Within r2SCAN+rVV10, the etch step (*Ge)(*GeH)2GeBr + H2O(g) → (*Ge)(*GeH)GeBr(OH) + *GeH2 (H2O breaking the Ge-Ge chain bond) on Ge(110), with one H on each top Ge atom (1.36 nm² cell) is found to have a change in zero-point energy from the adsorbed reactant to the transition state of -0.11 eV, a ZPE(TS) − ZPE(separated reactants) of -0.07 eV, a zero-point vibrational energy (ZPVE) correction to the pre-reaction adsorption energy of 0.04 eV and a ZPE(product) − ZPE(separated reactants) of 0.01 eV.